- clean Si(100)-p(2×2) (buckled dimers) + 13.5 F/nm², one impact of a neutral 50 eV Ar atom, incident along the normal, on a line that passes 1.99 Å from F 0.9 Å above the top and 1.23 Å from F 0.2 Å below the top, slab at 0 K, depths below the host's highest atom, negative above it: r2SCAN molecular dynamics (remark: one trajectory, not a mean) slab KE at t = 0.8 fs 0.00 eV, slab KE at t = 5 fs 0.00 eV, slab KE at t = 9.2 fs 0.00 eV, slab KE at t = 13.4 fs 0.06 eV, slab KE at t = 17.8 fs 0.71 eV, slab KE at t = 21.5 fs 4.04 eV
- pristine monoclinic HfO$_{2}$($\bar{1}$11), one impact of a neutral 50 eV Xe atom, θ = 0°, aim point 0.1 Å from the topmost Hf atom, impact parameters 1.69 Å to O at the top and 0.10 Å to Hf at 0.9 Å below the top, T = 0 K, depth positive below the host's topmost atom and negative above: r2SCAN molecular dynamics (remark: one trajectory, not a mean) slab KE at t = 45.4 fs 24.25 eV, slab KE at t = 81.2 fs 27.89 eV, slab KE at t = 110.9 fs 18.47 eV, slab KE at t = 139.2 fs 13.87 eV, slab KE at t = 167.8 fs 12.10 eV, slab KE at t = 209.6 fs 13.91 eV